Calculations on Y$_2$ScInN$_4$ in Pmm2 (-2.4% uniaxial deformation along [001]) with r2SCAN meta-GGA yield a computed smallest direct gap of 1.126 eV.
With DD-r2SCANH, we obtain for ordered Hf$_{0.5}$Zr$_{0.5}$O$_2$ in I$\bar{4}$m2 (P = 2.5 GPa) a computed smallest direct gap of 6.982 eV.
With HSE06 hybrid DFT, we obtain for Mg2OS in Pmmn a computed smallest direct gap of 4.375 eV.
In experiments on unstrained In2S3 (β, I41/amd), the smallest direct gap is 2.03 eV (300 K, optical). Calculations on In2S3 in C2/m (+3% biaxial strain in the (001) plane) with LDA (VWN) yield a computed smallest direct gap of 0.901 eV.